First-principles data

(11-20)-oriented MnTi3Se6 surface in R-3, rhombohedral | DFT-r2SCAN | work function: 5.09 eV
MnPd2Ag in I4/mmm, (213) surface | DFT-r2SCAN | work function: 4.41 eV